At the AM05 level, a neutral Cd interstitial (Cdᵢ) in trigonal Cd₃HgSe₃Te (No. 156) (32 atoms per supercell, pure elements as reference) (remark: doubtful: it includes the strain energy of another functional's geometry) shows an E_f of 0.71 eV.
According to vdW-DF3-opt1, the (0 1 0) surface plane of orthorhombic Ta₃V₂Mo₃ (No. 71) (d_slab = 11.2 Å) (remark: doubtful: it includes the strain energy of another functional's geometry) has a γ_surf of 2.89 J m-2.
According to HSEsol, the (1 0 0) surface plane of tetragonal Cs₂CuAuCl₂Br₄ (No. 139) (d_slab = 3.7 Å) has an EA of 4.77 eV.
At the PBEsol level, a (110) film of NiCu4 (about 8 Å thick ({210} on the underlying cubic axes), with Ir for the outermost Cu) shows a ⟨dNN⟩ of 2.445 angstrom, a distance between the outermost atomic planes of 7.006 angstrom and a minimum distance d_min from a substitution site to any atom in the rest of the slab of 2.429 angstrom.
At the r²SCAN level, the neutral H interstitial (Hᵢ) in triclinic Ba₅Mg₄In₄ (No. 2) (supercell of 26 atoms) shows a N(E) within ~0.4 eV of EF of 0.733 states/eV per atom.
According to revTPSS, a neutral Cs vacancy (VCs) in trigonal Cs₂MgCrH₆ (No. 164) (supercell of 30 atoms) has a total magnetic moment per cell of 7 μ_B and a maximum site-projected spin moment of 2.297 μ_B.
At the HSE03 level, the (1 1 0) surface plane of tetragonal Mg₂ZnN₂ (No. 139) (d_slab = 13.3 Å) shows an ionisation energy of 4.73 eV.
At the r2SCAN+SOC level, neutral Al on the Pt site (AlPt) in orthorhombic SrPtCuAl₅ (No. 44) (32 atoms per supercell, pure elements as reference) (remark: doubtful: it includes the strain energy of another functional's geometry) shows an E_f of 3.09 eV.